Computed values

monoclinic ordered Ge0.5Si0.5O2 (space group P21/c, monoclinic), +1.5% uniaxial strain parallel to [001]; PBE+D3; conduction-band effective mass: 0.35 mₑ
WMoS3Se, 2D sheet, uniaxial strain of -0.8% in the sheet plane, transverse to the shortest primitive vector; LDA; conduction-band effective mass: 0.41 mₑ
KInP2S7 (space group C2), +1.5% biaxial strain in the (010) plane; PBEsol; conduction-band effective mass: 1.38 mₑ
tetragonal Hf2ZrTiO8 (space group P-42m, tetragonal), biaxial ε_∥ = -1.5%, (001) plane; LDA; conduction-band effective mass: 1.96 mₑ